Calculated properties

Formula & Method & Remark & Electron barrier [eV] & Hole barrier [eV] \\
\hline
I4/mmm WSi2(110) on Cmc21 Cs2S3(110) & r²SCAN+rVV10 with HSE06 band edges & this method failed a lab check: a barrier's change between two metals on one substrate & 1.20 & 1.22 \\